- CoIrZn2 (I4/mmm): DFT (r2SCAN) volume 13.1 Å³/atom
- Sn2YS3Cl (R3m): r2SCAN+rVV10 volume 26.7 Å³/atom
- CaC2As2 (Pm): r2SCAN+rVV10 volume 17.4 Å³/atom
- MoLa3As5 (Pbam): r2SCAN+rVV10 volume 24.7 Å³/atom
- AgLiGeO2 (Cm), non-spin-polarized: DFT (r2SCAN) volume 11.2 Å³/atom
- Ni2TeS (Pc), non-spin-polarized: r2SCAN+rVV10 volume 15.7 Å³/atom
- Zn4BaO5 (Cmmm): DFT (r2SCAN) volume 12.5 Å³/atom
- AlMn4MgB4 (Pmmm): DFT (r2SCAN) volume 10.3 Å³/atom